Simulation summary

Formula; Symmetry; Method; Remark; Mean altermagnetic splitting in HSE06 [eV]
double perovskite Sr₂YOsO₆; -; a study of an altermagnet's splitting in HSE06 (with r2SCAN's k-mesh correction); -; 0.013
Fe2O(AsO4); Pnma; a study of an altermagnet's splitting in HSE06 (with r2SCAN+U's k-mesh correction); from a coarse k-mesh; 0.001
TiCl₃; P-1; a test of r2SCAN+U+rVV10's magnetic order (no splitting calculated); -; 0.000
KIrTaO₆; Imm2; a test of r2SCAN+rVV10's magnetic order (no splitting calculated); -; 0.000
Y4MnFe3O12; P-1; a test of r2SCAN's magnetic order (no splitting calculated); -; 0.000
Ca2Co2O5; Pnma; a test of r2SCAN+U's magnetic order (no splitting calculated); -; 0.000
V₃SeCl₇; P3m1; a test of r2SCAN+U+rVV10's magnetic order (no splitting calculated); -; 0.000
MnCl₂; Pnnm; a study of an altermagnet's splitting in HSE06 (with r2SCAN+U's k-mesh correction); -; 0.106
MnVO(PO₄); C2/c; a study of an altermagnet's splitting in HSE06 (with r2SCAN+U's k-mesh correction); from a coarse k-mesh; 0.075
Co₄B₆O₁₃; I-43m; a study of an altermagnet's splitting in HSE06 (with r2SCAN+U's k-mesh correction); from a coarse k-mesh; 0.036
CsAg2F5; I41md; a study of an altermagnet's splitting in HSE06 (with r2SCAN's k-mesh correction); -; 0.039
MnCr2O2F4; P42/mnm; a study of an altermagnet's splitting in HSE06 (with r2SCAN+U's k-mesh correction); from a coarse k-mesh; 0.153